Simulation summary

C6H6IP (space group P21/m) was studied in HISS, where its mean electron mass equals 1.26 electron masses.
Ag3GeF7 (space group R3m) (lattice parameters set to Ag3TiF7 values) was studied in DFT (PBEsol), where its median energy of the optical transitions equals 6.965 eV.
Within DFT (PBEsol), Sr3SnH2 (space group Cmcm) is found to have a volume of 26 Å³ per atom.
Within DFT (PBEsol), Cs2TaBr6 (space group Fm-3m) is found to have a volume of 33 Å³ per atom.
Within DFT (PBEsol), Ti4RuNiAl6 (space group Imm2) is found to have an energy of formation of -0.5 eV per atom.
Within HSE03, a 2D sheet of CuCl2 (+2.4% in-plane uniaxial strain perpendicular to the shortest lattice vector, other dimensions fixed) is found to have a net moment of 0.3 μB per atom.
Within DFT (PBEsol), CsGaSe3 (space group Cc) is found to have a mean electron mass of 0.76 electron masses.
Within MACE-MPA-0 (machine-learned potential), AgSbS2 (space group P4mm) is found to have a lowest optical phonon at the zone centre (negative if imaginary) of -28.29 cm⁻¹.
Within MACE-MPA-0 (machine-learned potential), YSc2InN (space group P4/mmm) is found to have a shear modulus (Hill average) of 67.74 GPa, a Young's modulus (Hill average) of 161.7 GPa, an elastic constant C11 of 155.6 GPa, an elastic constant C12 of 70.36 GPa, an elastic constant C13 of 41.91 GPa and an elastic constant C33 of 171.8 GPa.
Within GW (G0W0 from r²SCAN), ordered AlP0.25As0.25Sb0.5 (space group Cm) (uniaxial [001] strain of -3%) is found to have a calculated smallest direct gap of 1.826 eV.
cotunnite HfO2 (space group Pnma) (+1.5% biaxial strain in the (001) plane) was studied in DFT (PBEsol), where its calculated band gap equals 3.3 eV. As measured, unstrained HfO2 (amorphous) has a band gap of 5.7 eV (electron energy loss spectroscopy).
ZrTi6Sn4 (space group R-3m) (-1% (0001) biaxial strain) was studied in DFT (LDA), where its density of states within about 0.4 eV of the Fermi level equals 1.062 states/eV per atom.
Within DFT (PBEsol), Ti4NbCo5 (space group P4/mmm) ((100)-plane biaxial strain: -2.4%, cell clamped out of plane) (remark: doubtful) is found to have a density of states within about 0.2 eV of the Fermi level of 1.164 states/eV per atom, a largest spin moment on one atom of 0.000 μB, an energy relative to the unstrained cell of 21.80 meV/atom and a spin polarisation near the Fermi level of 11.13 %.
Within HISS, CBr4N2S3 (space group Pna2_1) (P = 1 GPa) (remark: doubtful) is found to have a hole mass (harmonic mean over directions) of 2.189 m_e.
ZrNbGaC (space group P-3m1) (P3m1 order with 0% unlike pairs) was studied in r²SCAN+rVV10, where its density of states within about 0.4 eV of the Fermi level equals 0.348 states/eV per atom and its energy relative to the P-6m2 order with 33% unlike pairs equals 18.30 meV/atom.
Within DFT (r2SCAN), Sr3Li4Si2 (space group C2/m) is found to have a volume of 26 Å³ per atom.
Within DFT (PBEsol), Ti2InN (space group R3m) ((11-20)-plane biaxial strain: -4.5%, cell clamped out of plane) is found to have a density of states within about 0.2 eV of the Fermi level of 0.516 states/eV per atom, a mean Fermi velocity of 2.849 10⁵ m/s, an energy relative to the unstrained cell of 74.87 meV/atom and a mean in-plane stress, positive in tension of -21.06 GPa.
Within DFT (r2SCAN), Ge5Si8C (space group R3m) is found to have a density of states within about 0.4 eV of the Fermi level of 0.049 states/eV per atom.
Within DFT (r2SCAN), Cd3Sn2Se2Te3 (space group C2/m) ((001)-plane biaxial strain: +1.5%, cell clamped out of plane) is found to have a density of states within about 0.2 eV of the Fermi level of 0.061 states/eV per atom, an energy relative to the unstrained cell of 3.668 meV/atom and a mean in-plane stress, positive in tension of 1.337 GPa.
K2O (space group P4_2/mnm) was studied in r²SCAN+rVV10 (remark: doubtful: it includes the strain energy of another functional's geometry), where its energy of formation equals -1.1 eV per atom. In the lab, K2O (Fm-3m) shows a formation enthalpy of -361.5 kJ/mol (298 K).
ZnAl4As4S (space group R3m) was studied in hybrid DFT (HSE06), where its density equals 3.742 g/cm³, its mean distance to the nearest neighbour equals 2.408 Å, its lattice constant a equals 3.994 Å, its lattice constant c equals 48.68 Å and its mean distance from the S site to its 4 nearest neighbours equals 2.412 Å.
Within DFT (PBEsol), CrRh3 (space group Pm-3m) (uniaxial [111] strain of +3.6%) is found to have a density of states within about 0.2 eV of the Fermi level of 0.961 states/eV per atom, a mean Fermi velocity of 4.706 10⁵ m/s, a spin polarisation near the Fermi level of 37.99 %, a largest spin moment on one atom of 1.772 μB, an energy relative to the unstrained cell of 25.29 meV/atom and a uniaxial stress, positive in tension of 16.81 GPa.
Within DFT (PBEsol), Pd9NiSb2 (space group P4/mmm) is found to have a density of states within about 0.4 eV of the Fermi level of 1.003 states/eV per atom, a spin polarisation near the Fermi level of -26.51 % and a largest spin moment on one atom of 0.693 μB.
Within DFT (r2SCAN), TiCrN (space group P4/nmm) is found to have an elastic constant C33 of 494.7 GPa, an elastic constant C44 of 140.7 GPa, a Poisson's ratio (Hill average) of 0.248, a longitudinal speed of sound in a polycrystal of 9.030 km/s, a transverse speed of sound in a polycrystal of 5.230 km/s and an elastic Debye temperature of 794.7 K.